DFT results

AlSiTe3 (space group P-31m) by G0W0@r²SCAN (with r²SCAN's spin-orbit coupling added) => computed excess of the least direct gap over the band gap by G0W0 with spin-orbit coupling 0.17 eV
Cd4TeSe3 (space group #25) by G0W0@r²SCAN (with r²SCAN's spin-orbit coupling added) => computed excess of the least direct gap over the band gap by G0W0 with spin-orbit coupling 0.00 eV
Ag2Al2Te3S (space group C2) by G0W0@r²SCAN (with r²SCAN's spin-orbit coupling added) => computed excess of the least direct gap over the band gap by G0W0 with spin-orbit coupling 0.00 eV
magnesium cadmium selenide (MgCdSe2) (space group #33) by G0W0@r²SCAN (with r²SCAN's spin-orbit coupling added) => computed excess of the least direct gap over the band gap by G0W0 with spin-orbit coupling 0.00 eV
MgHgSe2 (space group Pmn21) by G0W0@r²SCAN (with r²SCAN's spin-orbit coupling added) => computed excess of the least direct gap over the band gap by G0W0 with spin-orbit coupling 0.00 eV
chalcopyrite LiInTe2 (space group I-42d) by G0W0@r²SCAN (with r²SCAN's spin-orbit coupling added) => computed excess of the least direct gap over the band gap by G0W0 with spin-orbit coupling 0.00 eV